Simulation summary

cassiterite (SnO2), pair made of an In dopant on a Sn site and a Nb dopant on a Sn site, charge 0, atom: Nb with 6 O at 1.91 to 2.05 Å, part of the defect | HSE06 ΔSCF on r2SCAN geometries (remark: such values missed their lab check, which had only other elements) | Nb 3d binding energy minus that of niobium substituting for tin in charge state +1: -0.62 eV